DFT results

[SCAN] tetragonal CsRbGeBr3Cl (space group No. 107): computed band gap = 1.38 eV